{"compound": "PbScAlSnO₆", "space_group": "R3", "method": "SevenNet-0 (machine-learned potential)", "V/N [Å^3/atom]": 12.4}